Simulation summary

## KRhTe$_{2}$ (P-3m1, #164)
r²SCAN+rVV10 results
theoretical lowest direct bandgap: 1.082 eV

## Cu$_{2}$ZnI$_{4}$ (I-42m, #121)
PET-MAD-S 1.6 (machine-learned potential) results
lowest optical phonon frequency at Γ (imaginary shown as negative): 52.05 cm⁻¹

## SrIrRh (Imma)
DFT-r2SCAN results
E$_{f}$: -0.31 eV per atom

## TaZr$_{2}$S$_{5}$Se (P3m1, #156)
r²SCAN+D3(BJ) results
E$_{f}$: -1.45 eV per atom

## Cr3Ir (Pm-3n)
SevenNet-0 (machine-learned potential) results
lowest optical phonon frequency at Γ (imaginary shown as negative): 78.64 cm⁻¹

## TiVW$_{2}$N$_{2}$ (Imm2, #44)
vdW-DF3-opt2 results
volume per atom: 11.5 Å3/atom

## Nb$_{3}$VSe$_{10}$ (P1, #1)
DFT (LDA) results
remark: doubtful: it includes the strain energy of another functional's geometry
enthalpy of mixing ΔH$_{mix}$ from the C2/c end members Nb$_{2}$Se$_{5}$ and V$_{2}$Se$_{5}$: 3.787 meV/atom

## BaPdO3 (P63mc), +1.2% uniaxial strain along [11-20]
PET-OMat-S (machine-learned potential) results
volume per atom: 15.9 Å3/atom

## Sc2Se3 (R-3m)
optPBE-vdW results
average electron effective mass: 0.67 m_e

## ordered MnHgSe$_{0.5}$Te$_{1.5}$ (P3m1, #156)
MACE-MPA-0 (machine-learned potential) results
remark: not the ground state
volume per atom: 33.7 Å3/atom

## AgCl5Cs2FTl (I4mm)
DFT-PBEsol results
ω$_{max}$(Γ) of the simulation cell: 313.5 cm⁻¹

## AlB2-type tantalum diboride (P6/mmm, #191), -3% [11-20] uniaxial strain, lateral dimensions fixed
DFT-PBEsol results
theoretical band gap: 0.00 eV
experiment: unstrained TaB2 (P6/mmm): band gap = 0 eV (metallic, no gap)

## LuIrF$_{6}$ (R-3, #148)
B3LYP+SOC results
volume per atom: 17.7 Å3/atom

## wurtzite magnesium telluride, -3% [11-20] uniaxial strain, lateral dimensions fixed
DFT (LDA) results
theoretical lowest direct bandgap: 2.462 eV
experiment: unstrained MgTe (β, wurtzite, P63mc): band gap = 3.49 eV (direct)

## AuZn (P-6m2, #187)
rev-vdW-DF2 results
lowest optical phonon frequency at Γ (imaginary shown as negative): 150.8 cm⁻¹

## SbTe2 (C2/m)
PET-OMAD-S+D3(BJ) (machine-learned potential) results
lowest optical phonon frequency at Γ (imaginary shown as negative): 18.97 cm⁻¹

## Na$_{2}$LiInCl$_{6}$ (R3, #146)
r²SCAN+D3(BJ)-ATM results
average electron effective mass: 0.89 m_e

## Nb$_{3}$Mo$_{3}$CuAl (R3, #146)
MACE-MPA-0 (machine-learned potential) results
elastic tensor component C$_{44}$: 112.3 GPa
Poisson's ratio (Voigt–Reuss–Hill average): 0.299
polycrystalline longitudinal elastic wave velocity v$_{l}$: 5.932 km s⁻¹
polycrystalline transverse sound velocity: 3.176 km s⁻¹
Debye temperature from elastic constants: 418.5 K

## strontium orthogermanate (Ama2, #40)
vdW-DF3-opt2 results
volume per atom: 15.5 Å3/atom

## InGaPSb (R3m), +2.4% uniaxial strain along [0001]
DFT-PBEsol results
theoretical band gap: 0.00 eV

## La2GaSi2 (P4/mbm), on the lattice of Y2GaSi2
DFT-HSE06 results
density of states within about 0.2 eV of the Fermi energy: 0.331 states/eV per atom

## Sc3In3Ga2N8 (P2/m)
r²SCAN+D3(BJ)+SOC results
volume per atom: 11.3 Å3/atom

## B$_{4}$AsP$_{3}$ (P6$_{3}$mc, #186)
DFT-PBEsol results
remark: doubtful
mean clamped-ion dielectric constant: 9.470
average lattice thermal conductivity at room temperature: 254.5 W/mK
lattice thermal conductivity perpendicular to the c axis at room temperature: 266.4 W/mK
lattice contribution to the c-axis thermal conductivity at room temperature: 230.6 W/mK
κ$_{l}$,avg (300 K, no isotope scattering): 267.2 W/mK
n$_{avg}$ (long-wavelength limit, mean over directions): 3.077

## ordered InAs$_{0.75}$Sb$_{0.25}$ (R3m, #160)
GFN1-xTB (tight binding) results
remark: without LO-TO splitting
ω$_{max}$(Γ): 228 cm⁻¹

## MgBeZnSe3 (P3m1), +3.6% shear strain between [1-100] and [0001]
DFT-PBEsol results
energy relative to the unstrained structure: 1.440 meV/atom
shearing stress: 0.580 GPa

## LaCuBi$_{2}$ (P4/nmm, #129)
PET-OMat-S (machine-learned potential) results
elastic tensor component C$_{11}$: 94.23 GPa
elastic tensor component C$_{12}$: 41.48 GPa
elastic tensor component C$_{13}$: 40.04 GPa
elastic tensor component C$_{33}$: 62.21 GPa
elastic tensor component C$_{44}$: -12.17 GPa

## ordered In$_{0.25}$Ga$_{0.75}$As$_{0.5}$Sb$_{0.5}$ (R3m, #160)
DFT-r2SCAN results
ρ$_{calc}$: 5.469 g cm⁻³
average distance from each atom to its closest neighbor: 2.541 Å
a: 4.254 Å
average of the 4 shortest interatomic distances from the Ga site: 2.583 Å

## WN2 (P-6m2)
DFT (LDA) results
theoretical band gap: 1.17 eV

## Y$_{2}$LuAlO$_{6}$ (R-3, #148), biaxial ε$_{∥}$ = -1%, (10-10) plane
DFT-PBEsol results
static dielectric constant ε$_{0}$: 18.7

## CuTiP$_{2}$ (P4/nmm, #129), lattice fixed to that of CuZrP$_{2}$
DFT-HSE06 results
remark: doubtful: the average over energy may be far from the value at the Fermi level itself, and can even change the other way
density of states within about 0.2 eV of the Fermi energy: 0.296 states/eV per atom

## ordered FeSn$_{0.5}$Si$_{1.5}$ (I4mm, #107)
PET-OMat-S (machine-learned potential) results
volume per atom: 14.2 Å3/atom

## BaTa$_{2}$F$_{6}$ (P-31m, #162)
DFT-PBEsol results
bulk modulus B: 97 GPa